Calculated properties

Calculations on rhodium thermal ALD on the Rh(100) surface by alternating Rh(acac)(CO)2 and SiH4 pulses (doses: 10 Pa for 2 s then 100 Pa for 10 s, with 5 s purges, acac: acetylacetonate) with a mean-field microkinetic model on r2SCAN+rVV10//rev-vdW-DF2 (worse than guessing on published processes) (remark: this model missed its lab check; the model has no sink for the precursor's carbon, so any that stays limits growth; saturation is unsure, as dense layers rebuild the surface; no growth of Rh, with solid Si favoured; that may be false, as this functional puts deposition too far uphill) yield a net areal density of Rh atoms added per cycle at 200 °C of 0.00 atoms/nm², a net areal density of Rh atoms added per cycle at 300 °C of 0.00 atoms/nm² and a net areal density of Rh atoms added per cycle at 400 °C of 0.00 atoms/nm².